DFT results

[r²SCAN ΔSCF on r²SCAN+rVV10 geometries] bare m-HfO2(-111) surface, surface O atom (bonded to 3 Hf, and to Sn of the adsorbate; 0.5 Å below the adsorbate-free surface's top heavy atom) beside the adsorbed product of the step Sn(NMe2)4 → Sn(NMe2)3* + NMe2*, surface concentration Γ = 0.76 nm⁻² (remark: its lab check passed, but had no case like this; the product may have lower forms): O 1s BE (vs. E_vac of the adsorbate-free surface, one-point calibration to experiment) = 535.39 eV, oxygen 1s core-electron binding energy shift (ΔCEBE) from the same level in the substrate = -0.09 eV, initial-state component of the O 1s binding energy shift with respect to the substrate line = 0.06 eV, screening component of the substrate-referenced oxygen 1s binding-energy shift = -0.15 eV